Simulation summary

Crystal	Symmetry	System	Method	Remark	Result
rutile tin(IV) oxide	P4_2/mnm, tetragonal	As_O, under the most favourable growth conditions for the dopant, Δμ_As = -0.01 eV and Δμ_O = -2.73 eV relative to the elemental phases	r²SCAN with HSE06 band edges	an unsure finite-size correction; not checked against measurements	formation energy at the VBM for charge state +4 -4.08 eV; formation energy at the VBM for charge state +3 -2.72 eV
fluorinated (111)-oriented slab of bixbyite Y2O3 with 3.1 × 10¹⁴ fluorine atoms per cm²	-	reaction Y* + F* + HCOOH(g) → Y(HCOO)* + HF(g) at a top Y atom (originally bonded to 3 O and 3 F), 1.94 nm² slab cell	rev-vdW-DF2//r²SCAN+rVV10	not checked against measurements; a state may be metastable	reaction energy of the ligand's uptake 0.23 eV
2H-WS2 (P63/mmc) with P on 1% of the S sites (3.7×10²⁰ cm⁻³)	-	bulk layered crystal, periodic array of neutral dopants, at the undoped r2SCAN+rVV10 lattice, no spin-orbit coupling	LAK on r²SCAN+rVV10 geometries	the same calculation in HSE06 missed its lab check	calculated shift in bandgap energy from the undoped to the doped crystal (host-like band edges) -0.040 eV
reaction Sc(MeCp)3(g) + 9/4 [AlH(CH3)2]2(g) → Al3Sc(s) + 3/2 Al(CH3)3(g) + 3 cyclo[C(CH2)CHCHCHCH](g) + 3/2 H2(g) + 9/2 CH4(g)	-	-	r²SCAN+rVV10//rev-vdW-DF2	this method missed its lab check, putting depositions too far uphill	ΔEel for the reaction 4.49 eV; reaction Gibbs energy at 200 °C with all gaseous species at partial pressures of 1 bar -0.20 eV; reaction Gibbs energy at 300 °C with all gaseous species at partial pressures of 1 bar -1.12 eV; reaction Gibbs energy at 400 °C with all gaseous species at partial pressures of 1 bar -2.02 eV
electron-impact cracking of Ru(O)H gas to RuO⁺ + H + 2e⁻	-	-	CCSD(T)//ωB97X-D3(BJ)	not checked against measurements; some of this molecule's thresholds have a large triples correction; a ground state's spin is unsure; spin-contaminated	thermodynamic threshold (T = 0 K) 11.30 eV
amorphous TiO2 film surface with an areal OH density of 4.1/nm²	-	reaction O-H* + HfCp2Cl2 → O-Hf(C5H5)2Cl* + HCl (HfCp2Cl2 = dichlorobis(cyclopentadienyl)hafnium), in-plane cell area 1.46 nm²	r²SCAN+rVV10	this method missed its lab check on barriers; a lower path may exist; one patch of a glass that a learned potential made; the saddle covers only part of the step	ΔE‡ (from the adsorbed state) 0.68 eV; transition-state energy referenced to the reactants at infinite separation -0.74 eV
alpha-Al2O3	R-3c	Mg on Al's site, charge +1, spin 1, about C1 symmetry, nucleus: O with 3 Al at 1.86 to 2.04 Å, 6.18 Å from the atom with the most spin	PBEsol on HSE06 geometries	-	isotropic ¹⁷O HFCC -10.9 MHz; anisotropic ¹⁷O hyperfine coupling constant b (A∥ = a + 2b) -34.7 MHz; electric quadrupole interaction constant eQV_zz/h of O-17 -6.90 MHz; local spin population from Voronoi analysis 0.446 electrons
W substituting for Ir at the Σ3 (112)[1-10] symmetric tilt grain boundary in CsCl-type IrAl	-	one solute atom per 0.88 nm²	RPBE	not checked against measurements	solute binding energy at the most stable site relative to a substitutional site in bulk IrAl, negative if bound -0.24 eV
vapor-phase ligand metathesis of IrF6 with SiCl4 giving IrClF5 and SiCl3F	-	-	transition-state theory with Eckart tunneling on r²SCAN-D4//ωB97X-D3(BJ)	not checked against measurements; strong spin-orbit coupling is left out	log10 k at 100 °C (high-pressure limit, k in cm³ molecule⁻¹ s⁻¹) -30.9; log10 k at 200 °C (high-pressure limit, k in cm³ molecule⁻¹ s⁻¹) -27.0; log10 k at 300 °C (high-pressure limit, k in cm³ molecule⁻¹ s⁻¹) -24.5; log10 k at 400 °C (high-pressure limit, k in cm³ molecule⁻¹ s⁻¹) -22.8
2H-MoTe2	P63/mmc	Ti on Mo's site	HSE06 hybrid DFT	this method missed its lab check	highest thermodynamically stable charge state 0.00 e; q_min (lowest stable charge state) -2 e
tetragonal germanium(IV) oxide	-	Ru_i	HSE06 hybrid DFT	a lower state may be missing; this method missed its lab check on levels	300 K emission peak width (FWHM) for capture of a CBM electron by the +3 charge state 0.66 eV
zinc-blende gallium monoarsenide	-	C_As, q = -1, without phonon-carrier scattering	PBEsol (partly with r²SCAN force constants) + T-matrix and Boltzmann transport	the same calculation in r2SCAN missed its lab check on dopants that give free carriers; the defect's scattering is probably a little low	κ_lat(300 K) at a defect concentration of 1×10¹⁷ cm⁻³ 35.9 W/m-K; κL at 300 K with 1 × 10¹⁸ defects/cm³ 35.8 W/m-K; lattice thermal conductivity at 300 K for a defect concentration of 1 × 10¹⁹ cm⁻³ 34.3 W/m-K; kph (300 K, defect conc. 1e20 cm⁻³) 26.7 W/m-K; κL at 300 K with 1 × 10²¹ defects/cm³ 13.6 W/m-K